Calculated properties

crystal, functional, remark, "Mo–O distance in the transition state, breaking bond [Å]", "magnitude of the imaginary vibrational wavenumber at the saddle point, slab kept rigid [cm-1]", q_Bader(ads) at the TS [e], E_ZPE(TS) − E_ZPE(IS) [eV]
the reaction MoO2I2* → MoOI2* + O* on Mo(110), rev-vdW-DF2, it probably has a faster way to split, 2.69, 40, -2.39, -0.02